Formula	Space group	Case	Theory	Elastic shear modulus [GPa]	Young's modulus of elasticity [GPa]	measured
Y-Ni-Cu compound YNi3Cu2	P6/mmm	-	r2SCAN	67.5	176	-
LuAgS2 (lutetium silver sulfide)	I41md	-	r2SCAN	28	74	-
B1 LiBr	-	-	r2SCAN	18.5	45	shear modulus = 15.06 GPa (rock salt, 295 K, Hill average of single-crystal elastic constants, ultrasonic pulse), Young's modulus = 37.67 GPa (NaCl structure, polycrystal, 298 K, Voigt-Reuss-Hill average of single-crystal constants, from single-crystal elastic constants)
LaRh2Si2 (lanthanum rhodium silicide)	I4/mmm	-	r2SCAN	83	205	-
K2Ga3	I4/mmm	-	r²SCAN+rVV10	22	52	-
Ta5Ni4As4 (tantalum nickel arsenide)	I4/m	-	r2SCAN	89	235	-
Hf-Co-Zn-Al compound HfCoZnAl4	P4/mmm	-	r2SCAN	87	212	-
BaP2N4	Ima2	-	r2SCAN	67.5	173	-
Re2P	Pnma	-	PBE	184.7	460	-
W3CoB (tungsten cobalt boride)	Cmcm	ISPIN = 1	r2SCAN	108	290	-
Sc-Ir compound ScIr3	P4/mmm	-	r2SCAN	139	354	-
Zr-Pd-Sn compound Zr2Pd2Sn	P42/mnm	-	r2SCAN	54	143	-
LaRu2Si2	I4/mmm	-	PBE	73.9	185	-
LuAgSb2 (lutetium silver antimonide)	P4/nmm	-	r2SCAN	30	78	-
Hf2FeCo3Si4	P-4m2	-	r2SCAN	118.4	298	-
ThCoAl2Si (thorium cobalt aluminum silicide)	I4mm	-	r2SCAN	71	178	-
PbFCl-type EuOCl	P4/nmm	-	r2SCAN	36.6	94	-
ilmenite-type LiAsO3	-	-	PBE	40	104	-
ScNbF6	Fm-3m	-	r2SCAN	33	89	-
Tc-Os-Rh compound Tc2OsRh2	R3m	-	r2SCAN	182	460	-
CaCd2S3 (calcium cadmium sulfide)	P-3m1	-	r²SCAN+rVV10	38	97	-
Ni-Pd-Be compound NiPd2Be3	P4/mmm	-	r2SCAN	93	240	-
CsTl2Cl6 (cesium thallium chloride)	F-43m	-	r2SCAN	1	3	-
orthorhombic perovskite CaCoO3	Pnma	-	r²SCAN+U	63	161	-
NaNiBO3	P213	-	r²SCAN+U	31	80	-
LiVO3 (lithium vanadium oxide)	R3c	-	r2SCAN	46	121	-
Er-Ru-Sn compound ErRuSn	Pnma	-	PBE	34	92	-
TaRuSb (tantalum ruthenium antimonide)	F-43m	-	r2SCAN	78	206	-
RbC6F	P3m1	-	r²SCAN+rVV10	61	149	-
Heusler LiNi2Ge	-	-	r2SCAN	45	122	-
Mo2NH	P63/mmc	ISPIN = 1	r2SCAN	200	499	-
Y-Ir-Ga compound YIr2Ga2	P4/nmm	-	PBE	28.1	79	-